Formula	Symmetry	System	Theory	Remark	Result	expt.
Cs₂MgCdP₂	P-4m2, No. 115	-	DFT (r2SCAN)	-	volume 29.6 Å³/atom	-
Hg₂CuSbS₄	I-42m, No. 121	-	r2SCAN+SOC	-	theoretical smallest direct gap 0.860 eV	-
RbNa₂BN₂	I4/mmm, No. 139	-	PBEsol+D3(BJ)	-	elastic Debye temperature 336.5 K	-
GeSn	Pmma, No. 51	-	MS0	-	volume 28.8 Å³/atom	-
La2Pt4ZnAg3	C222	+2% biaxial strain in the (100) plane	SevenNet-l3i5 (machine-learned potential)	without LO-TO splitting	highest zone-center phonon 175 cm-1	-
Ba₂STe	P4/mmm, No. 123	-	hybrid DFT (HSE06)	-	theoretical band gap 2.53 eV	-
RbSnP	R3m, No. 160	-	hybrid DFT (HSE06)	-	theoretical smallest direct gap 1.437 eV; hole mass (harmonic mean over directions) 0.339 m_e	-
InB₃P₂Sb₂	C2, No. 5	-	DFT-PBEsol	-	shear modulus (Hill average) 68.43 GPa; Young's modulus (Hill average) 168.1 GPa; Poisson's ratio (Hill average) 0.228; Vickers hardness (empirical estimate) 10.33 GPa; longitudinal speed of sound in a polycrystal 5.996 km/s; transverse speed of sound in a polycrystal 3.559 km/s	-
fluorite-type PtAl₂	Fm-3m, No. 225	+2.4% [111] uniaxial strain, lateral dimensions fixed	DFT (r2SCAN)	-	mean distance to the nearest neighbour 2.572 Å; shortest distance from Al to its first shell of neighbours 2.572 Å; longest distance from Al to its first shell of neighbours 2.595 Å	-
ZrSi2N4	R3m	-	DFT-PBEsol	-	lowest optical phonon at the zone centre (negative if imaginary) 135.6 cm⁻¹	-
Na2LaScSeS3	Pm	+1% biaxial strain in the (010) plane	DFT (r2SCAN)	-	longest distance from Se to its first shell of neighbours 3.034 Å; strain normal to the (010) plane -0.520 %	-
Zn₂GeO₄	Cmmm, No. 65	-	RPA@r2SCAN	-	formation energy -1.72 eV/atom	-
Ba₂CaSnSe₄	P2/m, No. 10	-	DFT-PBEsol	-	formation energy -1.62 eV/atom	-
SrGa6	P4/mmm	-	PET-MAD-S 1.6 (machine-learned potential)	-	elastic constant C44 19.61 GPa; Poisson's ratio (Hill average) 0.279; longitudinal speed of sound in a polycrystal 3.960 km/s; transverse speed of sound in a polycrystal 2.192 km/s; elastic Debye temperature 264.4 K	-
SrCuGa	P4/nmm, No. 129	-	hybrid DFT (HSE06)	-	theoretical band gap 0.00 eV	-
YCu₂Al₃	P6/mmm, No. 191	-	DFT (r2SCAN)	-	formation energy -0.49 eV/atom	-
VFe₃	Pm-3m, No. 221	+1% [111] uniaxial strain, lateral dimensions fixed	DFT (r2SCAN)	doubtful	magnetic moment 1.19 μB/atom	-
EuMnSbF	Pmmn	at 1.5 GPa	DFT-PBEsol	-	lattice constant a 4.083 Å; lattice constant b 4.130 Å; lattice constant c 9.030 Å; density 7.583 g/cm³; mean distance to the nearest neighbour 2.543 Å; shortest distance from F to its first shell of neighbours 2.465 Å	-
RbKBr₂	Fm-3m, No. 225	-	DFT (LDA)	-	lowest optical phonon at the zone centre (negative if imaginary) 94.15 cm⁻¹	-
HgZnSeS	Cc, No. 9	uniaxially strained by +1.2% along [010]	DFT-PBEsol	-	energy relative to the unstrained cell 0.661 meV/atom; uniaxial stress, positive in tension 0.750 GPa	-
Al₂LaZn₃	P6/mmm, No. 191	-	DFT-PBEsol	-	density of states within about 0.2 eV of the Fermi level 0.501 states/eV per atom; shear modulus (Hill average) 47.35 GPa; Young's modulus (Hill average) 117.9 GPa; elastic constant C11 127.6 GPa; elastic constant C12 45.71 GPa; elastic constant C13 46.92 GPa	-
Ta₃Cr	Immm, No. 71	-	DFT (r2SCAN)	without LO-TO splitting	highest zone-center phonon 250 cm-1	-
GdCuO₂	P6₃/mmc, No. 194	-	DFT (r2SCAN)	-	formation energy -2.50 eV/atom	-
AgCd₂InO₄	I-42m, No. 121	-	DFT (LDA)	-	lowest optical phonon at the zone centre (negative if imaginary) 32.49 cm⁻¹	-
GaAl₂BN₄	I-42m, No. 121	-1% biaxial strain parallel to (001)	hybrid DFT (HSE06)	-	theoretical band gap 4.44 eV	-
SrSiO3	Pm-3m	+3% uniaxial strain along [110]	MACE-MPA-0+D3(BJ) (machine-learned potential)	-	energy relative to the unstrained cell 10.13 meV/atom; uniaxial stress, positive in tension 10.58 GPa	-
zinc-blende ZnSe	F-43m	+4.5% uniaxial strain along [110], other dimensions held	WC	-	theoretical smallest direct gap 0.853 eV	unstrained ZnSe (F-43m): band gap = 2.58 eV (298 K)
KLi₂SbS₄	I-42m, No. 121	+1.5% shear deformation between [110] and [001]	DFT (r2SCAN)	-	static dielectric constant 7.4	-
Mg2Ag3Sn	C2/m	-	PET-MAD-S 1.6 (machine-learned potential)	-	volume 18.8 Å³/atom	-
Ga₅PAs₄	I-4m2, No. 119	-	DFT-PBEsol	doubtful	mean electronic relative permittivity 13.22; mean lattice thermal conductivity at 300 K 27.99 W/(m K); lattice thermal conductivity across the c axis at 300 K 31.32 W/(m K); mean lattice thermal conductivity at 300 K with a single isotope of each element 28.46 W/(m K); long-wavelength refractive index (mean over directions) 3.636	GaP0.2As0.8 (alloy, F-43m): thermal conductivity = 20 W/(m K) (polycrystal, 273 K, Te-, Se- or Si-doped, n = 2-4e18 cm-3)
ZrVSn	I4/mmm, No. 139	-	PBEsol+DMFT	-	largest lasting moment of a d shell in the paramagnet 0.420 μB; largest instantaneous moment of a d shell 1.990 μB; mass enhancement of the quasiparticles 1.337	-
Hf₃NbCN₃	Pmmm, No. 47	-	MACE-MPA-0 (machine-learned potential)	-	shear modulus (Hill average) 152.7 GPa; Young's modulus (Hill average) 390.4 GPa; Poisson's ratio (Hill average) 0.279; longitudinal speed of sound in a polycrystal 6.394 km/s; transverse speed of sound in a polycrystal 3.541 km/s; elastic Debye temperature 518.3 K	-